Calculated properties

PBE0-D3(BJ) predicts that gaseous InF2 has a In-F distance (centre to ligand) of 1.957 Å, an intrinsic atomic orbital charge on the central In of 1.17 e and a Bader charge on the central In of 1.41 e.